r²SCAN run on La₂PtSi₃ (lanthanum platinum silicide) in P6/mmm, (213̄1) slab finished: E_surf = 1.33 J/m^2
r²SCAN run on Zn₂Si₂AsP₃ in C2 finished: G = 57 GPa, E = 140.8 GPa
r²SCAN run on MgTi₅N₆ (magnesium titanium nitride) in C2/m finished: E_form = -1.83 eV atom⁻¹
r2SCAN+rVV10 run on PbS (lead sulfide) in Cmcm finished: crystal density = 7.68 g/cm³, ΔE vs. competing phases = 21 meV atom⁻¹, atomization energy per atom = 3.72 eV atom⁻¹ [observed: PbS (Fm-3m): cohesive energy = 574.2 kJ/mol (standard enthalpy of atomisation at 298 K); PbS (phase not stated): density = 7500 kg/m³ (cubic)]
r²SCAN run on HfCoGe (hafnium cobalt germanide) in Pnma finished: maximum local magnetic moment = 1.01 Bohr magnetons, saturation magnetisation μ_0M_s = 0.24 T, absolute spin polarisation at the Fermi level = 16 %, energetic preference for ferromagnetism over the lowest-lying alternative ordering = 7.4 meV per magnetic atom
PET-MAD corrected by r2SCAN, by classical dynamics at 300 K run on Bi₂TiO₅ (bismuth titanium oxide) in Cmc2₁ finished: α_L(300 K) from MD with a DFT-corrected MLIP = 13.6 ×10⁻⁶ K⁻¹
r²SCAN run on Pd3Se in Cmcm finished: G = 30 GPa, E = 81 GPa
r²SCAN run on V₂IrB₂ (vanadium iridium boride) in Pnnm finished: net spin moment = 0.00 μB/atom